Calculated properties

| compound | space group | theory | remark | energy of mixing from Ge2Sb2Se2Te3 and Ge2Sb2Se2S3 in the Cm structure [meV/atom] |
|---|---|---|---|---|
| Ge2SSb2Se2Te2 | #8 | SevenNet-0 (machine-learned potential) | doubtful: the cell and its end members may not have kept one structure | 14.21 |
| Ge2Sb2Se2TeS2 | Cm | DFT-r2SCAN | doubtful: it includes the strain energy of another functional's geometry | 16.02 |